DFT results

crystal  symmetry  system  method  remark  result
Mn2O6TiZr  R3  -  PBE  doubtful  directionally averaged hole effective mass (harmonic mean) 3.805 m0
cubic cadmium selenide  F-43m  strained +2.25% in shear between [001] and [110]  r²SCAN  -  average distance from each atom to its closest neighbor 2.649 Å; distance from cadmium to the closest atom in its first coordination shell 2.649 Å; maximum first-shell bond length around cadmium 2.657 Å
KLaTi2O6  Amm2  -  MACE-MPA-0 (machine-learned potential)  -  V/N 12.3 A^3/atom
Al5C4Si2Ta  P-3m1  -  PET-OMat-S (machine-learned potential)  -  formation energy 0.04 eV per atom